Pd3Cu (P63/mmc); EAM (force field); bulk modulus 174 GPa
2H-NbS2, Ce-on-Nb substitution, Ce doping level: 5.56%; r2SCAN+D3(BJ); lattice constant a 3.367 Å; lattice constant c 11.97 Å; mean distance from the doped site to its 6 nearest neighbours 2.670 Å; change in volume per atom 2.250 %
Al4ZrTi2O12 (R-3, no. 148); rigid-ion Morse (force field); elastic constant C44 128.0 GPa; highest zone-centre vibration of the computed cell 893.2 cm⁻¹; energy of mixing from Al4Ti3O12 and Al4Zr3O12 in the R-3 structure -22.59 meV/atom; Poisson's ratio (Hill average) 0.292; longitudinal speed of sound in a polycrystal 9.750 km/s; transverse speed of sound in a polycrystal 5.286 km/s
CoNi2Sb (P4/mmm, no. 123), Pb-on-Sb substitution, 1 in every 8 substituted; SCAN+rVV10 (remark: doubtful: it includes the strain energy of another functional's geometry); substitution energy 1.42 eV
ordered AgTe0.5S0.5 (Cmc21, no. 36), (110) surface plane, film 4.1 angstroms in thickness; vdW-DF3-opt1; ionization potential 5.55 eV
C3NH5Br (P-1, no. 2), two-dimensional structure, 2-layer stack; HSE06+D3 (remark: doubtful); mean electron mass 2.16 electron masses
Pb3SeTe2 (P4/nmm, no. 129), (001) surface plane, film 18.8 angstroms in thickness; HSE (remark: doubtful); surface energy 0.17 J/m²
NiAs-type BaO (P63/mmc, no. 194), Lu-on-Ba substitution, Lu doping level: 12.5%; r2SCANh (remark: doubtful: the k-mesh, or the interpolation on it, may be too coarse); calculated widest gap near the Fermi level 3.438 eV; net spin moment of the cell 0.250 μB; largest spin moment on one atom 0.009 μB [measured: undoped BaO (rocksalt, Fm-3m): band gap 4.0 eV]
Hf2Pd (Fd-3m, no. 227), neutral Hf vacancy (6-fold site), cell size N_atoms = 24; r²SCAN; density of states within about 0.4 eV of the Fermi level 1.019 states/eV per atom
Ti4MoCo3 (P4/mmm, no. 123), (110) surface plane, film 4.3 angstroms in thickness; vdW-DF-C09 (remark: doubtful: it includes the strain energy of another functional's geometry); surface energy 2.54 J/m²
ordered Sn0.375Ge0.3125Si0.3125 (P3m1, no. 156), Sb-on-Ge substitution (site 3 of 5), 1 in every 15 substituted; r²SCAN; lattice constant a 4.207 Å; lattice constant c 27.71 Å; mean distance from the doped site to its 4 nearest neighbours 2.811 Å; change in volume per atom 1.120 %
Sr2IrPtGa4 (Pm); r²SCAN; lattice constant a 4.159 Å; lattice constant b 7.369 Å; lattice constant c 6.001 Å; density 8.094 g/cm³; mean distance to the nearest neighbour 2.692 Å; mean distance from Pt to its 6 nearest neighbours 2.594 Å
Pt4Ag5 (I4/mmm, no. 139); HSE; density of states within about 0.4 eV of the Fermi level 0.423 states/eV per atom
LuScV2O8 (I-4, no. 82); HSE06+BSE (remark: doubtful); binding energy of the lowest direct exciton 0.957 eV; energy of the lowest bright exciton 3.574 eV; refractive index at 589 nm with excitons 2.350
MgPt5Ag2 (C2/m, no. 12), neutral Mg vacancy, pure-element reservoirs, 32-atom supercell; GGA-PBEsol; defect formation energy 3.23 eV
Mg2HgZn5S8 (P3m1, no. 156), Sb-on-S substitution (site 3 of 8), 1 in every 24 substituted; r2SCAN+D3(BJ) (remark: doubtful: the moment doesn't fit the electron count, so bands are partly filled on this k-mesh); net spin moment of the cell 0.765 μB; largest spin moment on one atom 0.204 μB
NbMo5Ir2 (P-4m2); HSE; density of states within about 0.4 eV of the Fermi level 0.836 states/eV per atom
Mg6Pt2Ag (P-3m1, no. 164), (10-10) surface plane, film 4.0 angstroms in thickness; r2SCAN+SOC (remark: doubtful); density of states within about 0.2 eV of the Fermi level 0.384 states/eV per atom
Mg2La2Sb2N (I4/mmm, no. 139), neutral N vacancy, cell size N_atoms = 35; r²SCAN; mean outward shift of the defect site's first shell of neighbours 0.108 Å; largest shift of a host atom 0.135 Å
Sr2Cu3Al6 (P31m, no. 157), neutral N interstitial, pure-element reservoirs, 33-atom supercell; r²SCAN; defect formation energy -1.24 eV
Ga4Al2N5P (Cm), neutral N vacancy (site 3 of 5), 36-atom cell, from the pure elements; HSE (remark: doubtful: it includes the strain energy of another functional's geometry); defect formation energy 4.16 eV
SnGeSb4Te8 (Pm), sheet, 2 layers; rVV10; mean distance to the nearest neighbour 3.028 Å; height between the outermost atoms 25.61 Å; mean spacing of the layers 14.21 Å
TaRh (P4/mmm, no. 123), (101) surface plane, film 4.6 angstroms in thickness; HSE; calculated band gap 0.00 eV [measured: bulk TaRh (phase not stated): band gap 0 eV (a metal, no gap)]
quadruple perovskite CaCu3Mn4O12, Fe-on-Mn substitution, Fe doping level: 12.5%; GGA-PBEsol (remark: doubtful: the cell isn't fully relaxed); density of states within about 0.4 eV of the Fermi level 0.273 states/eV per atom; spin polarisation near the Fermi level -14.80 %; net spin moment of the cell 17.22 μB; largest spin moment on one atom 2.271 μB
Ag2InBSe4 (I-4, no. 82), Bi-on-Se substitution, 1 in every 16 substituted; r²SCAN; net spin moment of the cell 1 μB
YbHg2, (11-20) film, about 10 Å thick, with Au for the outermost Hg; r²SCAN (remark: doubtful); density of states within about 0.2 eV of the Fermi level 0.408 states/eV per atom
NbMo5 (C2/m, no. 12), (010) surface plane, film 4.5 angstroms in thickness; BEEF-vdW; work function 4.55 eV
W2TiMoTe8 (P-6m2), neutral O interstitial, 36-atom cell, from the pure elements; BEEF-vdW (remark: doubtful: it includes the strain energy of another functional's geometry); defect formation energy -0.97 eV
L12 NbRu3, Ni-on-Nb substitution, 1 in every 8 substituted; r²SCAN; density of states within about 0.4 eV of the Fermi level 1.051 states/eV per atom
YSi2TaO8 (I-4m2, no. 119); DFT-LDA; hole mass (harmonic mean over directions) 2.383 m_e
MgGa (P-6m2, no. 187), In-on-Ga substitution, 1 in every 18 substituted; HSE (remark: doubtful); density of states within about 0.4 eV of the Fermi level 0.305 states/eV per atom
LaRhP (I41md); r2SCAN-L; density of states within about 0.4 eV of the Fermi level 0.580 states/eV per atom